Computed values

HSE06 hybrid DFT gives a neutral indium-on-aluminum antisite (In_Al) in Al₂In₃N₅ (R-3m) (70-atom cell, from the pure elements) (remark: doubtful: it includes the strain energy of another functional's geometry) a defect formation enthalpy ΔH_f of 3.0 eV.